Computed values

DFT-r2SCAN run on amorphous In-Ga-Zn oxide (In:Ga:Zn = 1:4:1), O atom (bonded to 1 In, 1 Ga and 1 Zn; 2.66 Å from the defect) at an O vacancy (charge +2; the missing O was bonded to 3 Ga; nearest metals Ga at 2.0 Å, Ga at 2.1 Å, Ga at 2.2 Å, Ga at 2.9 Å and Ga at 3.5 Å) (remark: not checked against measurements; a learned potential made the glass; includes a lasting rearrangement of the glass; without the cell's charged background, about 0.2 eV higher per unit of positive charge; with the core hole its sign may differ) finished: initial-state O 1s core-level binding energy shift relative to the O average in the defect-free film = -0.05 eV, initial-state O 1s core-level binding energy shift relative to the same atom in the defect-free structure = 0.40 eV